Calculated properties

We ran DFT (r2SCAN) on Ru substituting for Al at the coincidence interface of Al3Sc(111) with N-terminated TiN(111) (on the most open Al position, 1 solute per 0.87 nm², 1:4 surface-cell ratio, 0° in-plane rotation, TiN under -3.4% and -3.4% strain) (remark: not checked against measurements; an idealized interface, with no sites tried inside the TiN) and found that its segregation energy from a substitutional site in bulk Al3Sc (negative if bound) is -0.13 eV.